First-principles data

## the reaction MoCl5* + Al* → MoCl4* + AlCl* on Mo(110)
r²SCAN+rVV10//rev-vdW-DF2 results
remark: this method puts whole depositions too far uphill
reaction energy at infinite separation of the adsorbed species: -0.97 eV

## ring scission of cyclo[CCHCHCHCH]* giving the open chain CHCHCHCCH* on Si-terminated NiSi2(111)
rev-vdW-DF2 results
remark: not checked against measurements
reaction energy at infinite separation of the adsorbed species: 0.74 eV

## Ir(cyclo-CCH2CH2CHCHCH2CH2CH)* → Ir* + cyclo-CCH2CH2CHCHCH2CH2CH* on Ir(111)
rev-vdW-DF2 results
remark: this method puts whole depositions too far uphill
reaction energy at infinite separation of the adsorbed species: 1.13 eV

## Cu2O(100) with a bridging OH density of 5.6 nm⁻², as a model of the native oxide on Cu, reaction OH* + aniline → NHPh* + H2O, 1.43 nm² cell
rev-vdW-DF2//r²SCAN+rVV10 results
remark: not checked against measurements
energy change of reaction from isolated reactants to adsorbed products: -0.72 eV
ΔE, separated reactants → separated products: -0.23 eV
energy of desorption of the volatile product: 0.49 eV

## amorphous Si3N4 with surface densities of 4.3 NH2 and 4.3 NH per nm², reaction Mo(CO)6 → Mo(CO)5* + CO at a full inhibitor layer of HCOOH (bound by HCOOH + NH2* → CHO2* + NH3; 4.3 per nm²), 1.16 nm² cell
HSE06-D3(BJ)//r²SCAN+rVV10 results
remark: not checked against measurements; its edge-sharing tetrahedra may be unusually reactive; one patch of a glass that a learned potential made; the separated products may be too high; the slab has a lower form
ΔE, separated reactants → separated products: 0.62 eV

## clean W(110), reaction Zr(NMe2)4 → C8H23N4Zr* + H* (by C-H scission; Zr(NMe2)4 = tetrakis(dimethylamido)zirconium) at a full inhibitor layer of aniline (bound by aniline → C6H6N* + ½ H2; 2.0 per nm²), less one molecule per cell,, 1.48 nm² cell
r²SCAN+rVV10 results
remark: not checked against measurements
energy change of reaction from isolated reactants to adsorbed products: -3.98 eV

## the reaction CH3F* → CH3* + F* on Si-terminated tetragonal MoSi2(112)
r²SCAN+rVV10//rev-vdW-DF2 results
remark: not checked against measurements
reaction energy at infinite separation of the adsorbed species: -3.28 eV

## the reaction Ru(dmbd)(CO)3* → Ru(CH3C(CH2)C(CH2)CH2)(CO)3* + H* on Ru(10-15), dmbd: 2,3-dimethylbutadiene
rev-vdW-DF2 results
remark: this method puts whole depositions too far uphill
reaction energy at infinite separation of the adsorbed species: -0.97 eV

## the reaction AlH2(N(CH3)2)* → AlH2* + N(CH3)2* on Al-terminated γ-TiAl(110)
optB88-vdW//rev-vdW-DF2 results
remark: this method puts whole depositions too far uphill
reaction energy at infinite separation of the adsorbed species: 0.35 eV

## surface reaction HCHO_ads → CH2_ads + O_ads on single-crystal Cu(111)
optB88-vdW//rev-vdW-DF2 results
remark: not checked against measurements
reaction energy at infinite separation of the adsorbed species: 0.48 eV

## non-crystalline Si2N2O, reaction Si-N + HF → Si-F + H-N of one molecule with one Si-N bond, at one 1.75 Å bond picked for a low transition state, with the attacked Si bonded to 4 N, and the leaving N to 3 Si at angles of 115° and 154° to the bond
r²SCAN+rVV10 results
remark: this method missed its lab check on reaction energies; a learned potential made the glass; the attacked bond doesn't fully break
energy of reaction from the separated gas molecule and glass, negative when energetically favored: -0.27 eV

## OH-terminated amorphous SiO2 (4.1 OH nm⁻²), reaction O-H* + Si3H8 → O-SiH(SiH3)2* + H2, 1.45 nm² cell
rev-vdW-DF2//r²SCAN+rVV10 results
remark: not checked against measurements; one patch of a glass that a learned potential made; the slab has a lower form
energy change of reaction from isolated reactants to adsorbed products: -1.02 eV
ΔE, separated reactants → separated products: -0.97 eV
energy of desorption of the volatile product: 0.05 eV

## the reaction CH2CN* + O* → CHCN* + OH* on Co(0001)
rev-vdW-DF2 results
remark: not checked against measurements
reaction energy at infinite separation of the adsorbed species: 0.46 eV

## clean TiN (100) facet, reaction SiMe3(NEt2) → C7H18NSi* + H* (by C-H scission, with the H going to the surface's N; SiMe3(NEt2) = (diethylamino)trimethylsilane), 1.16 nm² cell
r²SCAN+rVV10 results
remark: not checked against measurements
energy change of reaction from isolated reactants to adsorbed products: -0.10 eV

## clean a-Al2O3 surface, reaction aniline → NHPh* + H* (by N-H scission), 1.11 nm² cell
ωB97M-V//r²SCAN+rVV10 results
remark: not checked against measurements; one patch of a glass that a learned potential made
energy change of reaction from isolated reactants to adsorbed products: -1.82 eV

## the reaction AlH2(CH3)* → AlH(CH3)* + H* on Al-terminated Al3Ta(110)
RPBE//rev-vdW-DF2 results
remark: this method puts whole depositions too far uphill
reaction energy at infinite separation of the adsorbed species: 0.68 eV

## the reaction RhCl3* + Al* → RhCl2* + AlCl* on Rh(111)
RPBE//rev-vdW-DF2 results
remark: this method puts whole depositions too far uphill
reaction energy at infinite separation of the adsorbed species: -1.29 eV

## hydrogen-covered 4H-SiC(11-20), reaction H* + H* → H2(g) (recombinative desorption) at two bonded surface atoms (Si-H and C-H), 1.07 nm² cell
HSE06-D3(BJ)//r²SCAN+rVV10 results
remark: not checked against measurements
reaction energy to the separated products: 3.15 eV
energy change of reaction up to the adsorbed products: 3.04 eV
energy required to desorb the gaseous product: 0.12 eV

## bare monoclinic HfO2(-111), ligand transfer O* + CCl4 → O-CCl3* + Cl*, which hands Cl to a top Hf atom (originally bonded to 6 O), 1.31 nm² cell
RPBE//r²SCAN+rVV10 results
remark: not checked against measurements; the ligand ends on another atom
reaction energy referenced to the separated reactants: -1.33 eV

## non-crystalline Zr2Al2O7, reaction Al-O + NH3 → Al-NH2 + H-O of one molecule with one Al-O bond, mean over 3 typical bonds
r²SCAN+rVV10 results
remark: this method missed its lab check on reaction energies; a learned potential made the glass; the search is unsure in glasses with a metal; at some sites the attacked bond doesn't fully break; at some sites it includes a lasting rearrangement of the glass
energy of reaction from the separated gas molecule and glass, negative when energetically favored: 1.48 eV

## otherwise clean Si(001)-(2×1) with a Ge top layer, reaction GeH3* → GeH2* + H* (decomposition of an adsorbed fragment; the group's H moves to a surface Ge atom that is three or more bonds from its site, and its Ge atom bonds to a surface Ge atom that is two bonds from its site) at the two atoms of one dimer (Ge-GeH3 and Ge-H), 2.36 nm² cell
r²SCAN+rVV10 results
remark: not checked against measurements; a state with two lone dangling bonds may have a lower, spin-polarized form
net energy change on reaction, ΔE: -0.09 eV

## clean NiAl (110) facet, reaction Hf(NMe2)4 → C8H23HfN4* + H* (by C-H scission; Hf(NMe2)4 = tetrakis(dimethylamido)hafnium), 0.92 nm² cell
RPBE//r²SCAN+rVV10 results
remark: not checked against measurements
reaction energy to the adsorbed products relative to the separated reactants (annealed surface): 1.08 eV

## CNC(CH2)NC* dissociation into CNCNC* and CH2* on Ni(111)
RPBE//rev-vdW-DF2 results
remark: not checked against measurements
reaction energy at infinite separation of the adsorbed species: 2.09 eV

## HCN* dissociation to CH* + N* on Si-terminated RhSi(011), a MnP-type structure indexed with b < a < c
rev-vdW-DF2 results
remark: not checked against measurements
reaction energy at infinite separation of the adsorbed species: 1.34 eV